[DFT-PBEsol] tetragonal HfNbC2 [P4/mmm, #123]: energy of formation = -0.8 eV per atom
[DFT-PBE] TlCl [F-43m] (remark: without LO-TO splitting): top optical phonon = 97 cm⁻¹ [lab value: TlCl (Pm-3m): zone-centre TO phonon = 63 cm⁻¹ (infrared reflectivity oscillator fit)]